Computed values

We ran PBEsol on Ti₂In₂N(11-20) surface (space group R-3m, No. 166) (slab thickness = 10.9 Å) and found that its density of states within about 0.2 eV of the Fermi level is 0.596 states/eV per atom.
When Ta₈V₈Fe₅Co₃ (space group P422, No. 89) is calculated with TM (remark: doubtful: it includes the strain energy of another functional's geometry), the formation energy is -0.04 eV per atom.
We ran rVV10 on Pb₂Sn₂SeS₂Te (space group Amm2, No. 38) and found that its volume is 28.9 Å³ per atom.
When MnFe₂Co (space group P-6m2, No. 187) is calculated with SevenNet-l3i5 (machine-learned potential), the lowest optical phonon at the zone centre (negative if imaginary) is -93.10 cm⁻¹.